Calculated properties

| compound | system | method | remark | free-surface segregation energy from an interstitial site in bulk NiSi (negative if bound) (solute on the NiSi fracture surface) [eV] |
|---|---|---|---|---|
| interstitial H at the coincidence interface of Pnma NiSi(010) with two sheets of graphene | one solute atom per 1.13 nm², matched at 4:21 surface cells, rotated by 12.6°, graphene strained by 2.4% and 1% | r2SCAN+rVV10 | not checked against measurements; an idealized interface, with no sites tried inside the graphene | -1.65 |